First-principles data

rock salt AlN with Be on 25% of the cation sites and Ge on 25% of the cation sites, stress-free, one quasi-random Al24Be12Ge12N48 cell
functional: HSE06 on r2SCAN+rVV10 geometries
remark: not checked against measurements
highest filled level relative to the wurtzite phase's (aligned at the anions): 0.00 eV
lowest empty level relative to the wurtzite phase's (aligned at the anions): -0.78 eV

amorphous InGaZnO4 of low density (5.24 g/cm³), O atom (neighbours Ga at 1.84 Å (which has 3 O), Zn at 1.99 Å (4 O), In at 2.04 Å (4 O); 3.5 Å from the defect) at an O vacancy holding one H (charge 0; as H on metal; the missing O was bonded to 2 In, 1 Ga and 1 Zn; nearest metals Zn at 1.7 Å, Ga at 1.9 Å, In at 2.3 Å, In at 2.6 Å and In at 3.9 Å)
functional: r²SCAN
remark: a learned potential made the glass; this form is never the stable one in HSE06
net s spin on the atom (in its PAW sphere): 0.008 electrons
net p spin on the atom (in its PAW sphere): 0.059 electrons

V2AlC (P63/mmc), Hf migration by the vacancy mechanism, on Al's site, paired with a vacancy of Al
functional: r²SCAN
magnetic moment of Hf (in the lowest state): 0 μB
relaxation volume (in the lowest state): 5.7 Å³
shortest Hf-V distance (in the lowest state): 2.77 Å
shortest Hf-Al distance (in the lowest state): 2.91 Å

the reaction AlH(CH3)2* → Al(CH3)2* + H* on Al-terminated θ-CuAl2(001) precovered with 6.8 I per nm², 1.46 nm² cell
functional: r2SCAN+rVV10//rev-vdW-DF2
remark: the same calculation in rev-vdW-DF2 missed its lab check on clean surfaces' barriers; the surface itself rearranges; the layer rearranges into a higher form than its reference, and a lower one may exist; it binds differently on the clean surface
energy of the transition state less that on the clean surface, both relative to the gas: 0.79 eV

amorphous In-Ga-Zn-O (In:Ga:Zn = 1:1:2), O atom (bonded to 2 In and 2 Zn; 2.79 Å from the defect) at an O vacancy (charge 0; the missing O was bonded to 1 In, 1 Ga and 2 Zn; nearest metals Ga at 1.6 Å, In at 1.6 Å, Zn at 2.7 Å, Zn at 2.9 Å and Ga at 3.1 Å)
functional: HSE06 on r2SCAN geometries
remark: such values missed their lab check; a learned potential made the glass
quadrupole coupling C_Q of ¹⁷O: 1.75 MHz

pristine In<sub>0.5</sub>Ga<sub>0.5</sub>As(110), C atom (bonded to H, O and 2 C) of intact adsorbed iPrOH, coverage 0.69 per nm²
functional: PBEsol ΔSCF on r2SCAN+rVV10 geometries
remark: its lab check passed, but had no case like this; the alloy is an ordered stand-in
core-level C 1s binding energy (from the vacuum level of the adsorbate-free surface, calibrated to one measured line): 291.80 eV

NbP (I4<sub>1</sub>md, #109), free-standing (100) nanofilm (thickness 0.67 nm), 4 atomic layers, with 2.6 O atoms/nm² adsorbed in an ordered layer on the top face
functional: RPBE on rescaled r2SCAN geometries
remark: this method missed its lab check on elements' work functions
work function (mean of the top and bottom faces): 4.62 eV

amorphous Ga-Zn mixed oxide with a molar Ga-to-Zn ratio of 1:1, O atom (neighbours Ga at 1.87 Å (which has 4 O), Ga at 1.89 Å (4 O), Ga at 1.91 Å (3 O); 2.98 Å from the defect) at an O vacancy (charge 0; the missing O was bonded to 1 Ga and 2 Zn; nearest metals Ga at 1.4 Å, Zn at 1.5 Å, Zn at 1.8 Å, Ga at 3.3 Å and Ga at 3.4 Å)
functional: HSE06 on r2SCAN geometries
remark: such values missed their lab check; a learned potential made the glass
quadrupole coupling C_Q of ¹⁷O: 5.78 MHz
field-gradient asymmetry η: 0.13

RhAl (Pm-3m), Li on Al's site
functional: optB86b-vdW on r2SCAN geometries
remark: not checked against measurements; may not be converged with the cell's size
solution energy (against bulk Li and bulk Al): 0.41 eV

AlBrCl at Al-terminated ZrAl<sub>3</sub>(110) (D0₂₃ phase)
functional: rev-vdW-DF2
shortest bond from adsorbate Al to surface Zr: 2.70 Å
shortest bond from adsorbate Al to surface Al: 2.92 Å
shortest bond from adsorbate Br to surface Al: 2.88 Å
shortest bond from adsorbate Cl to surface Al: 2.64 Å
Al-Br bond length within the adsorbate: 2.39 Å
Al-Cl bond length within the adsorbate: 2.23 Å

amorphous Ga-Zn mixed oxide with a molar Ga-to-Zn ratio of 2:1, Ga atom (bonded to 5 O; 2.83 Å from the defect) at interstitial H (charge +1; as a hydroxyl; nearest metals Zn at 2.4 Å, Ga at 2.5 Å, Ga at 2.8 Å, Ga at 2.8 Å and Ga at 2.9 Å)
functional: LAK on r2SCAN geometries
remark: such values missed their lab check; a learned potential made the glass; includes a lasting rearrangement of the glass; the sign means little, as η is near 1
quadrupole coupling C_Q of ⁷¹Ga: 16.4 MHz

bare Re(0001), reaction H2 → H* + H* (dissociative adsorption), 1.05 nm² cell
functional: RPBE//r2SCAN+rVV10
remark: not checked against measurements
adsorption energy before reaction (negative if bound): -0.20 eV
reaction energy (from the separated reactants to the product): -1.18 eV

Si(110) with a monolayer of H (one on each outermost Si atom), etch step (*Si)(*SiH)2Si(NH2) + HCl(g) → (*Si)(*SiH)SiCl(NH2) + *SiH2 (HCl breaking the Si-Si chain bond), 1.25 nm² cell
functional: r2SCAN+rVV10
change in the cell's outward dipole (at the transition state, from the surface before the step): -0.63 e Å
Hirshfeld charge of the reacting Cl atom (at the transition state): -0.33 e
Hirshfeld charge of the reacting H atom (at the transition state): -0.05 e
change in the cell's outward dipole (with the products adsorbed, from the surface before the step): -0.19 e Å

F⁻ attack on an Y(OH)F(H<sub>2</sub>O)-OY(OH)<sub>2</sub>(H<sub>2</sub>O) cluster representing Y<sub>2</sub>O<sub>3</sub> with Y–O bond rupture in aqueous medium, 3 further explicit waters, etchant at 1 mol/L, a path on which the metal first binds the new group
functional: ωB97M-V/C-PCM//B3LYP-D4
remark: this method missed its lab check; includes the metal's uptake of water; the metal may hold too few waters; forms with a further bridge, which can be much lower, were left out
Gibbs energy of the reactant complex relative to the separated reactants (25 °C): -121.3 kJ/mol
Gibbs energy of the first transition state relative to the separated reactants (Y-F forms, 25 °C): -98.3 kJ/mol
Gibbs energy of the product complex relative to the separated reactants (25 °C): -105.6 kJ/mol

F⁻ attack on a Si(OSiH<sub>3</sub>)<sub>3</sub>-OH cluster representing SiO<sub>2</sub> with Si–O bond rupture in aqueous medium, 3 further explicit waters, etchant at 1 mol/L, associative path
functional: PBE0-D3(BJ)/SMD//B3LYP-D4
remark: this method missed its lab check
Gibbs energy of the intermediate relative to the separated reactants (adduct, 25 °C): 31.2 kJ/mol
Gibbs energy of the product complex relative to the separated reactants (25 °C): 88.0 kJ/mol

tetragonal rutile SnO<sub>2</sub>, Ni dopant on a Sn site, net spin 0 μB at charge 0 and 1 μB at charge -1, in a metastable form at charge -1
functional: r²SCAN
mass-weighted displacement ΔQ between the charge states (0/-1): 1.42 amu^½ Å
largest displacement of an atom between the charge states (0/-1): 0.10 Å

Mo(PF<sub>3</sub>)<sub>3</sub> adsorbed on the (110) facet of Mo<sub>5</sub>Si<sub>3</sub> with Si as the terminating layer
functional: rev-vdW-DF2
remark: this method missed its lab check
formation energy (against Mo(s), HF(g), PH3(g) and H2(g)): -7.15 eV

o-HfO<sub>2</sub> (Pca2<sub>1</sub>, #29), H–F complex (H<sub>i</sub>–F<sub>O</sub>), charge -2, at a 3-fold site of O, C1 symmetry, local vibrational mode: the 2nd highest of 3
functional: HSE06 at r2SCAN's lattice
harmonic wavenumber (96-site cell, one k-point): 1319 cm-1

C (Fd-3m, #227), substitutional Re dopant, charge 0, spin 1/2, about D2d symmetry
functional: PBEsol on HSE06 geometries
net spin on all the C atoms: 0.34 electrons
net spin on all the Re atoms: 0.67 electrons

gas-phase dissociative ionization e⁻ + TiCl3(dmae) → TiCl3 + dmae⁺ (rearranged) + 2 e⁻, dmae: 2-dimethylaminoethoxo
functional: PBE0-D3(BJ)//ωB97X-D3(BJ)
remark: not checked against measurements
thermochemical threshold energy at 0 K: 9.07 eV

free monolayer of h-BN, recoil ejection of B from the surface, kick 50° from the outward normal at a random open azimuth to the B atom, which has 3 B-N bonds to the surface and is outermost, 4.06 nm² cell at 0 K
functional: RPBE on r2SCAN geometries
remark: not checked against measurements
frozen-atom removal energy (to take neutral B far away with every atom frozen): 15.95 eV

reaction Hf(NH2)CpCl* → HfCp(NH)Cl* + H* on Hf/N-terminated HfN(100)
functional: RPBE//rev-vdW-DF2
remark: this method puts whole depositions too far uphill
reaction energy (each species adsorbed separately): -0.48 eV

hydrolytic Si–N bond cleavage in the silicon nitride model cluster Si(NH<sub>2</sub>)<sub>3</sub>–N(SiH<sub>3</sub>)<sub>2</sub> by water with CH₃COOH assistance in the aqueous phase, 3 further explicit waters, etchant at 1 mol/L, associative path
functional: LC-ωPBE-D3(BJ)/SMD//B3LYP-D4
remark: this method missed its lab check
Gibbs energy of the reactant complex relative to the separated reactants (25 °C): -4.5 kJ/mol
Gibbs energy of the first intermediate relative to the separated reactants (adduct, 25 °C): -3.8 kJ/mol
Gibbs energy of the second intermediate relative to the separated reactants (adduct, 25 °C): -5.8 kJ/mol
Gibbs energy of the third transition state relative to the separated reactants (H transfer, 25 °C): 5.3 kJ/mol
Gibbs energy of the third intermediate relative to the separated reactants (adduct, 25 °C): -0.4 kJ/mol
Gibbs energy of the fourth transition state relative to the separated reactants (Si-N breaks, 25 °C): 4.1 kJ/mol

bulk GaP (F-43m) in which 3.12% of the gallium sites are occupied by zinc (impurity density 7.7×10²⁰ cm⁻³), periodic array of neutral dopants, at the undoped r2SCAN lattice, no spin-orbit coupling
functional: r²SCAN
remark: not checked against measurements
Fermi level below the valence band edge: 0.208 eV
Fermi level below the conduction band edge: 2.030 eV